{"compound": "isolated W adatom on one Ta layer pseudomorphic with Mo(110)", "method": "transition-state theory on RPBE with r²SCAN+rVV10's prefactor", "remark": "not checked against measurements; the added element's arrangement is assumed", "single-path hopping rate in the most favorable direction at 25 °C [s⁻¹]": 130, "single-path hopping rate in the most favorable direction at 100 °C [s⁻¹]": 15000, "single-path hopping rate in the most favorable direction at 250 °C [s⁻¹]": 3.1e+06, "single-path hopping rate in the most favorable direction at 400 °C [s⁻¹]": 6.2e+07}
{"compound": "lone N ad-atom on Co(0001)", "method": "transition-state theory on r²SCAN+rVV10 with RPBE's prefactor", "remark": "this method missed its lab check on barriers", "single-path hopping rate in the most favorable direction at 25 °C [s⁻¹]": 3.6e+08, "single-path hopping rate in the most favorable direction at 100 °C [s⁻¹]": 2.8e+09, "single-path hopping rate in the most favorable direction at 250 °C [s⁻¹]": 2.9e+10, "single-path hopping rate in the most favorable direction at 400 °C [s⁻¹]": 1.1e+11}
{"compound": "a single Ru adatom on one layer of pseudomorphic Ni on Cu(100)", "method": "transition-state theory on RPBE with PBEsol's prefactor", "remark": "not checked against measurements; the adatom is metastable, as it's lower once it enters or rearranges the surface; the added element's arrangement is assumed", "single-path hopping rate in the most favorable direction at 25 °C [s⁻¹]": 3.7e-06, "single-path hopping rate in the most favorable direction at 100 °C [s⁻¹]": 0.015, "single-path hopping rate in the most favorable direction at 250 °C [s⁻¹]": 200, "single-path hopping rate in the most favorable direction at 400 °C [s⁻¹]": 39000}
{"compound": "single Co adatom on the Ru(0001) surface alloy with 25 at.% Ni in the outermost layer", "method": "transition-state theory on RPBE with r²SCAN+rVV10's prefactor", "remark": "not checked against measurements; the added element's arrangement is assumed", "single-path hopping rate in the most favorable direction at 25 °C [s⁻¹]": 180000, "single-path hopping rate in the most favorable direction at 100 °C [s⁻¹]": 5.1e+06, "single-path hopping rate in the most favorable direction at 250 °C [s⁻¹]": 2.3e+08, "single-path hopping rate in the most favorable direction at 400 °C [s⁻¹]": 1.9e+09}
{"compound": "Rh adatom on Rh(111)", "method": "transition-state theory on r²SCAN+rVV10 with PBEsol's prefactor", "remark": "this method missed its lab check on barriers; functionals disagree on its spin; the slab's magnetism may be an artefact", "single-path hopping rate in the most favorable direction at 25 °C [s⁻¹]": 1.1e+10, "single-path hopping rate in the most favorable direction at 100 °C [s⁻¹]": 3.3e+10}
{"compound": "single Ru adatom on diamond(111), with one H on each top C atom", "method": "transition-state theory on PBEsol", "remark": "the same calculation in r2SCAN+rVV10 missed its lab check on barriers; it has partly or wholly broken a bond of the surface; assumes that the spin changes freely along the path; the prefactor is assumed, and may be tenfold off", "single-path hopping rate in the most favorable direction at 25 °C [s⁻¹]": 8.9e+10, "single-path hopping rate in the most favorable direction at 100 °C [s⁻¹]": 2.6e+11}
{"compound": "single N adatom on clean TiN(100)", "method": "transition-state theory on RPBE", "remark": "the same calculation in r2SCAN+rVV10 missed its lab check on barriers; the prefactor is assumed, and may be tenfold off", "single-path hopping rate in the most favorable direction at 25 °C [s⁻¹]": 42, "single-path hopping rate in the most favorable direction at 100 °C [s⁻¹]": 9200, "single-path hopping rate in the most favorable direction at 250 °C [s⁻¹]": 4.7e+06, "single-path hopping rate in the most favorable direction at 400 °C [s⁻¹]": 1.6e+08}
{"compound": "a single N adatom on bare GaN(10-10)", "method": "transition-state theory on r²SCAN+rVV10", "remark": "this method missed its lab check on barriers; the adatom is metastable, as it's lower once it enters or rearranges the surface", "single-path hopping rate in the most favorable direction at 25 °C [s⁻¹]": 5.2e-14, "single-path hopping rate in the most favorable direction at 100 °C [s⁻¹]": 1.2e-08, "single-path hopping rate in the most favorable direction at 250 °C [s⁻¹]": 0.016, "single-path hopping rate in the most favorable direction at 400 °C [s⁻¹]": 40}
{"compound": "lone O ad-atom on Pt(111)", "method": "transition-state theory on RPBE with r²SCAN+rVV10's prefactor", "remark": "the same calculation in r2SCAN+rVV10 missed its lab check on barriers", "single-path hopping rate in the most favorable direction at 25 °C [s⁻¹]": 1900, "single-path hopping rate in the most favorable direction at 100 °C [s⁻¹]": 170000, "single-path hopping rate in the most favorable direction at 250 °C [s⁻¹]": 2.8e+07, "single-path hopping rate in the most favorable direction at 400 °C [s⁻¹]": 4.7e+08}
{"compound": "single Mn atom adsorbed on the pristine β-Si3N4(0001) surface", "method": "transition-state theory on PBEsol with r²SCAN+rVV10's prefactor", "remark": "the same calculation in r2SCAN+rVV10 missed its lab check on barriers; the surface is metastable, as it has a lower form", "single-path hopping rate in the most favorable direction at 25 °C [s⁻¹]": 1e-15, "single-path hopping rate in the most favorable direction at 100 °C [s⁻¹]": 3.5e-10, "single-path hopping rate in the most favorable direction at 250 °C [s⁻¹]": 0.00068, "single-path hopping rate in the most favorable direction at 400 °C [s⁻¹]": 2.1}
{"compound": "a single Pt adatom on Al(111)", "method": "transition-state theory on r²SCAN+rVV10", "remark": "this method missed its lab check on barriers; only a scale, as the barrier is under 3 kT", "single-path hopping rate in the most favorable direction at 250 °C [s⁻¹]": 2.9e+11, "single-path hopping rate in the most favorable direction at 400 °C [s⁻¹]": 4.6e+11}
{"compound": "lone Nb adatom on a coherently strained 2 ML Nb overlayer on W(110)", "method": "transition-state theory on r²SCAN+rVV10", "remark": "not checked against measurements; functionals disagree on its spin; the added element's arrangement is assumed", "single-path hopping rate in the most favorable direction at 25 °C [s⁻¹]": 3.8e+09, "single-path hopping rate in the most favorable direction at 100 °C [s⁻¹]": 1.3e+10, "single-path hopping rate in the most favorable direction at 250 °C [s⁻¹]": 5.2e+10}
{"compound": "lone Mo ad-atom on Ir(111)", "method": "transition-state theory on PBEsol with r²SCAN+rVV10's prefactor", "remark": "the same calculation in r2SCAN+rVV10 missed its lab check on barriers", "single-path hopping rate in the most favorable direction at 25 °C [s⁻¹]": 410, "single-path hopping rate in the most favorable direction at 100 °C [s⁻¹]": 41000, "single-path hopping rate in the most favorable direction at 250 °C [s⁻¹]": 7.8e+06, "single-path hopping rate in the most favorable direction at 400 °C [s⁻¹]": 1.4e+08}
{"compound": "one Au adatom on a bare (010)-oriented NiSi surface (Pnma cell with its shortest axis along b)", "method": "transition-state theory on rev-vdW-DF2 with r²SCAN+rVV10's prefactor", "remark": "the same calculation in r2SCAN+rVV10 missed its lab check on barriers; the thin slab distorts; the surface is metastable, as it has a lower form", "single-path hopping rate in the most favorable direction at 25 °C [s⁻¹]": 5.4e+09, "single-path hopping rate in the most favorable direction at 100 °C [s⁻¹]": 1.7e+10, "single-path hopping rate in the most favorable direction at 250 °C [s⁻¹]": 6.2e+10}
{"compound": "individual H adatom on the bare Ta-terminated (0001) face of θ-phase TaN", "method": "transition-state theory on r²SCAN+rVV10 with rev-vdW-DF2's prefactor", "remark": "this method missed its lab check on barriers; the program warned about an electronic state; the slab's magnetism may be an artefact", "single-path hopping rate in the most favorable direction at 25 °C [s⁻¹]": 5.4e+07, "single-path hopping rate in the most favorable direction at 100 °C [s⁻¹]": 6.9e+08, "single-path hopping rate in the most favorable direction at 250 °C [s⁻¹]": 1.3e+10, "single-path hopping rate in the most favorable direction at 400 °C [s⁻¹]": 6.7e+10}
{"compound": "a single Ag adatom on Si(111), with one H on each top Si atom", "method": "transition-state theory on rev-vdW-DF2 with r²SCAN+rVV10's prefactor", "remark": "the same calculation in r2SCAN+rVV10 missed its lab check on barriers", "single-path hopping rate in the most favorable direction at 25 °C [s⁻¹]": 1e+11}